Calculated properties

We ran r2SCAN on antipolar orthorhombic Pbca Hf0.5Zr0.5O2 with a titanium cation fraction of 6.25% (in-plane cell vectors of the polar phase's (111) plane scaled by +2% biaxial strain, own orientation of lowest energy, one special quasi-random Hf15Zr15Ti2O64 cell) (remark: not checked against measurements) and found that its shortest edge length of the pseudo-cubic unit cell is 5.058 Å, its second-longest pseudocubic lattice parameter is 5.106 Å and its longest edge of the pseudocubic cell is 5.287 Å. When diffusion of the Li_Zn-V_Zn complex in zincite (ZnO) (path: the lowest for long-range travel within one plane, charge -3) is calculated with HSE06 (remark: the pair may not be bound; a rival form or path lies close; not checked against measurements), the lowest principal value of the migration dipole tensor, P_saddle − ⟨P_ground⟩ with the ground state averaged over its orientations (positive when it dilates the lattice) is -8.2 eV, the middle principal value of the elastic dipole difference between the transition state and the orientational average of the ground state, positive for expansion is -2.2 eV and the ΔP_max, largest principal elastic dipole of the transition state after subtracting the orientation-averaged ground-state dipole (positive for dilatation of the crystal) is 0.6 eV. When an O atom (bonded to 1 In and 3 Zn; 2.92 Å from the defect) at an O vacancy holding one H (charge +1; as H on metal; the missing O was bonded to 1 In, 1 Ga and 2 Zn; nearest metals Ga at 1.8 Å, Zn at 2.0 Å, Zn at 2.4 Å, In at 2.6 Å and Zn at 3.5 Å) in a-InGaZnO (In:Ga:Zn = 2:1:3) is calculated with r2SCAN (remark: such values missed their lab check; a learned potential made the glass), the oxygen-17 quadrupolar coupling C_Q is -1.86 MHz and the electric-field-gradient (EFG) asymmetry η is 0.49. When a Si dangling bond (backed by two Si and one Ge) (charge 0; spin moment 1 μB; 0.5 Å into the Si0.75Ge0.25 from the Si0.75Ge0.25/SiO2 interface at the channel's upper face; nearest its centre are Si at 0.0 Å, Si at 2.3 Å and Ge at 2.4 Å) in a stack of HfO2/SiO2 on strained Si0.75Ge0.25(001) lattice-matched in plane to Si is calculated with PBEsol on HSE06 geometries (remark: atoms' shifts narrowly missed their lab check; one small model of the interface; the alloy is an ordered stand-in), the Si 2p ΔBE due to the defect (initial state, single atom, r = 0.0 Å from the defect centre) is 0.13 eV, the Si 2p ΔBE due to the defect (initial state, single atom, r = 2.3 Å from the defect centre) is 0.02 eV, the Ge 2p ΔBE due to the defect (initial state, single atom, r = 2.4 Å from the defect centre) is 0.04 eV, the Si 2p ΔBE due to the defect (initial state, single atom, r = 2.4 Å from the defect centre) is 0.00 eV, the O 1s ΔBE due to the defect (initial state, single atom, r = 3.4 Å from the defect centre) is -0.02 eV and the Ge 2p ΔBE due to the defect (initial state, single atom, r = 3.4 Å from the defect centre) is 0.03 eV.